At the rVV10 level, HfSeTe (space group P3m1, no. 156) shows a density of states within about 0.2 eV of the Fermi energy of 0.213 states/eV per atom and a Fermi velocity averaged over the Fermi surface of 4.151 10⁵ m/s.

According to r²SCAN, Hf3SiO8 (space group Immm, no. 71) has a density of 8.551 g/cm^3 and an average distance from each atom to its closest neighbor of 1.908 Å.